DFT results

| crystal | symmetry | case | method | calculated band gap [eV] |
|---|---|---|---|---|
| ZnMg3O4 | Pm-3m | at 10 GPa | r2SCAN | 3.33 |